DFT results

formula & symmetry & system & functional & remark & result & lab value \\
\hline
chromium thiobromide & - & two-dimensional (2D) nanosheet, +2.4% uniaxial strain in its plane, at right angles to a shortest lattice vector & HSE06 hybrid DFT & - & electron affinity (EA) 5.5 eV & - \\
molybdenum(IV) selenide & - & two-dimensional (2D) nanosheet, +2.4% uniaxial strain in its plane, at right angles to a shortest lattice vector, other dimensions held & GFN1-xTB (tight binding) & without LO-TO splitting & highest phonon wavenumber at q = 0 (without LO–TO splitting) 298 cm^-1 & - \\
Co$_3$PbC & Pm$\bar{3}$m & - & SevenNet-0 (machine-learned potential) & - & G$_{VRH}$ 35.47 GPa; VRH-averaged elastic modulus E 98.84 GPa; stiffness matrix element C11 210.6 GPa; stiffness matrix element C12 126.2 GPa; stiffness matrix element C44 31.60 GPa; Poisson's ratio from the Hill-averaged bulk and shear moduli 0.393 & - \\
tetragonal yttrium orthoniobate & I4$_1$/a & at 5 GPa & LAK & - & theoretical min. direct gap 4.641 eV & YNbO4 (C2/c) at ambient pressure: band gap = 4.1 eV \\
ordered Sc$_{0.75}$Ga$_{0.25}$N & P4/mmm & on the lattice of Sc3InN4 & DFT (PBEsol) & - & compression modulus 158 GPa & - \\
MnNi$_4$Co$_5$ & P3m1 & -3% uniaxial strain along [1-100] & DFT (PBEsol) & - & lattice parameter a 2.405 angstrom; c lattice constant 19.95 angstrom; D$_{calc}$ 9.507 g/cm3; average nearest-neighbour interatomic distance 2.397 angstrom; minimum distance from Co to its nearest neighbors 2.369 angstrom; maximum distance from Co to its first-shell neighbors 2.486 angstrom & - \\
VNbCP & R3m & - & PET-OMAD-S (machine-learned potential) & without LO-TO splitting & highest phonon wavenumber at q = 0 (without LO–TO splitting) 659 cm^-1 & - \\
RuCoPt2Si8 & P2/m & at 2.5 GPa & DFT (PBE) & - & lattice parameter a 6.905 angstrom; cell parameter along the b axis 3.914 angstrom; c lattice constant 7.032 angstrom; D$_{calc}$ 7.201 g/cm3; average nearest-neighbour interatomic distance 2.363 angstrom; mean Pt-site bond distance (CN = 8) 2.498 angstrom & - \\
CuCdS2 & P-4m2 & on the lattice of CuZnS2 & DFT (PBE) & - & average nearest-neighbour interatomic distance 2.261 angstrom; mean Cd-site bond distance (CN = 4) 2.432 angstrom & - \\
Ti$_3$VO$_8$ & P$\bar{4}$m2 & -1.6% uniaxial strain along [001] & DFT (PBE) & - & density of states N(E) averaged over approximately E$_F$ ± 0.4 eV 0.244 states/eV per atom; degree of spin polarisation around E$_F$ 86.45 %; largest on-site spin moment 0.944 μ_B; E$_{strained}$ − E$_{unstrained}$ 1.091 meV/atom; uniaxial stress (tension positive) -1.707 GPa & - \\
ordered Li$_2$TiSi$_{0.5}$Ge$_{0.5}$O$_5$ & P$\bar{4}$m2 & - & DFT (PBEsol) & - & electron effective mass m* 2.16 m_e & - \\
CaOsO$_2$Se & P4/mmm & at 12 GPa & DFT (PBE) & - & lattice parameter a 3.853 angstrom; c lattice constant 5.099 angstrom; D$_{calc}$ 7.486 g/cm3; average nearest-neighbour interatomic distance 2.211 angstrom; minimum distance from Ca to its nearest neighbors 2.725 angstrom; maximum distance from Ca to its first-shell neighbors 2.725 angstrom & - \\
Zr2GeO3 & P-6m2 & - & DFT (PBEsol) & - & lattice parameter a 3.070 angstrom; c lattice constant 9.735 angstrom; D$_{calc}$ 6.335 g/cm3; average nearest-neighbour interatomic distance 2.279 angstrom & - \\
ordered Zr$_{0.5}$Ti$_{0.5}$Se$_2$ & - & two-dimensional (2D) nanosheet, +1% biaxial strain in its plane & DFT (PBEsol) & doubtful: the k-mesh, or the interpolation on it, may be too coarse & workfunction 5.3 eV & - \\
Ni$_3$PdGe$_4$ & Pm & - & PW91 & doubtful: it includes the strain energy of another functional's geometry & formation energy per atom -0.3 eV atom⁻¹ & - \\
ZrTiGe2 & Pmma & -1% biaxial strain in the (001) plane & DFT (PBEsol) & - & density of states N(E) averaged over approximately E$_F$ ± 0.4 eV 0.523 states/eV per atom; E$_{strained}$ − E$_{unstrained}$ 2.743 meV/atom; mean in-plane stress σ$_∥$ (positive = tensile) -2.654 GPa & - \\